1. Hf1 Mg1 Sc14 (P4/mmm, #123), neutral scandium monovacancy (V(Sc)) (site 4 of 5), 32-atom cell: HSE electronic DOS in a window of about ±0.4 eV centered on the Fermi energy 1.207 states/eV per atom
2. UGe3 (Pm-3m): LDA+SOC electronic DOS in a window of about ±0.2 eV centered on the Fermi energy 1.294 states/eV per atom, ⟨vF⟩ 2.277 10⁵ m/s
3. Nb3 O10 V1 (Pm, #6): r2SCAN+D3(BJ) E_f -2.75 eV atom⁻¹
4. Al2 Cu2 Ni1 Pt1 Ti2 (P-4m2, #115), neutral aluminum-on-nickel antisite (Al(Ni)), 32-atom cell, from the pure elements: HSE (remark: doubtful: it includes the strain energy of another functional's geometry) formation energy E_f 1.29 eV
5. WMo4S4Se6, Sb substituting for Se (site 1 of 6) in a sheet, 1 in 12: GGA-PBEsol largest single-site spin moment (m_max) 0.136 Bohr magnetons
6. Cd2 Mg2 S3 Se1 (Cm, #8), (0 1 0) slab, 10.3 Å film: DFT-LDA (remark: doubtful: it includes the strain energy of another functional's geometry) surface energy γ 0.55 J/m^2
7. Ca1 Cu4 Zn2, (101) slab, about 8 Å thick (on the ordered crystal's own axes), with Ag for the outermost Cu: GGA-PBEsol average distance from each atom to its closest neighbor 2.519 Å, thickness between the outermost atoms 6.750 Å, nearest-neighbour separation between a substitutional atom and the host film 2.546 Å
8. Al2 Ir4 Mg1 Zn1 (I4/mmm, #139): WC (remark: doubtful: it includes the strain energy of another functional's geometry) E_f -0.60 eV atom⁻¹
9. Pd5Au4Ag2 (P-1), Pt substituting for Ag, 1 in 6: HSE (remark: doubtful: it includes the strain energy of another functional's geometry) substitutional energy 0.48 eV
10. Bi2 Hf3 Mn1 Sc3 (P-62m, #189), neutral bismuth monovacancy (V(Bi)), 27-atom cell: GGA-PBEsol mean radial displacement of the defect's first coordination shell (positive outward) -0.024 Å, maximum atomic displacement in the host lattice 0.075 Å
11. Ba1 Ge2 N4 Sr1 (I-4, #82): GGA-PBEsol average volume per atom 14.9 Å³ per atom
12. Ga8 S3 Se4 Te1 (P3m1, #156), neutral gallium-on-selenium antisite (Ga(Se)) (site 2 of 4), 48-atom cell: DFT-LDA (remark: doubtful: the moment doesn't fit the electron count, so bands are partly filled on this k-mesh) calculated energy gap between occupied and unoccupied states 0.000 eV
13. Cl3 K2 Tl1 (Immm, #71), neutral chlorine monovacancy (V(Cl)) (site 2 of 2), 30-atom cell, from the pure elements: DFT-LDA (remark: doubtful: it includes the strain energy of another functional's geometry) formation energy E_f 4.15 eV
14. Ca1 Hf1 Mg14 (P4/mmm, #123), neutral magnesium monovacancy (V(Mg)) (site 2 of 5), 32-atom cell: r²SCAN mean radial displacement of the defect's first coordination shell (positive outward) -0.036 Å, maximum atomic displacement in the host lattice 0.093 Å
15. ScPt2Sn (P63/mmc), neutral O interstitial, 32-atom cell: HSE electronic DOS in a window of about ±0.4 eV centered on the Fermi energy 0.300 states/eV per atom
16. RhPtO2 (R-3m): r²SCAN lattice constant a 3.004 Å, c-axis length 18.31 Å, theoretical density 11.49 g/cm^3, average distance from each atom to its closest neighbor 2.008 Å, mean bond length at the Pt site for 2-fold coordination 2.001 Å
17. barium thioaluminate (BaAl2S4) (I422, #97), (1 0 0) slab, 3.8 Å film: HSE EA 2.55 eV
18. Ti8Al2C3NO2 (Cm): r2SCAN+rVV10 electronic DOS in a window of about ±0.4 eV centered on the Fermi energy 0.295 states/eV per atom
19. Ca2 Cu3 Zn1 (P63/mmc, #194): GGA-PBEsol lowest optical-branch frequency at the BZ center (negative for an imaginary mode) 81.35 cm⁻¹
20. Br4 Cs2 I2 Pd1 (I4/mmm, #139), selenium atom occupying a bromine lattice site (Se(Br)), 1 in 16: r2SCAN+rVV10 calculated energy gap between occupied and unoccupied states 0.000 eV
21. Cd6 S5 Se1 (P2/m, #10): HSE calculated largest energy gap near the Fermi level 0.845 eV, calculated energy gap between occupied and unoccupied states 0.845 eV
22. MgS (P63mc), (10-10) surface, 3.5 Å film: DFT-LDA EA 3.78 eV
23. Al3 La2 Pd4 Si1 (P-4m2, #115), indium atom occupying a palladium lattice site (In(Pd)) (site 2 of 3), 1 in 16: r²SCAN substitutional energy 0.96 eV
24. Co1 Fe1 Ni1 Pt1 (I-4m2, #119), (1 0 0) slab, 7.3 Å film: MS-B86bl magnetic moment 1.54 μB/atom
25. Bi3 Cl2 Sb9 Se10 Te6 (P1, #1), middle pair: rVV10 (remark: doubtful) defect–defect interaction energy (negative if attractive) 0.085 eV
26. PtNi2, (001) film, about 11 Å thick, with Fe for the outermost Ni: HSE (remark: doubtful: the cells may be in different spin or electronic states, so their differences needn't come from the stated change) magnetic moment 1.15 μB/atom
27. As2 Rh1 Si3 (P1, #1), platinum atom occupying a rhodium lattice site (Pt(Rh)) (site 2 of 2), 1 in 6: r2SCAN-L (remark: doubtful: it includes the strain energy of another functional's geometry) substitutional energy 0.27 eV
28. Co2 Ni1 Te4 (I41/amd, #141), neutral cobalt-on-nickel antisite (Co(Ni)), 28-atom cell: optB86b-vdW electronic DOS in a window of about ±0.4 eV centered on the Fermi energy 0.531 states/eV per atom
29. Al1 Ca1 Zn1 (Imm2, #44), (1 0 0) slab, 4.5 Å film: HSE (remark: doubtful: it includes the strain energy of another functional's geometry) surface energy γ 0.98 J/m^2
30. Al4 W1 (P1, #1): HSE electronic DOS in a window of about ±0.4 eV centered on the Fermi energy 0.251 states/eV per atom
31. Au1 C2 Ga1 Ti4 (P-6m2, #187), neutral carbon monovacancy (V(C)), 32-atom cell, from the pure elements: GGA-PBEsol formation energy E_f 2.89 eV
32. Cs2 H1 Pb1 Sb1 (P21/m, #11), (0 1 0) slab, 11.6 Å film: GGA-PBEsol EA 2.72 eV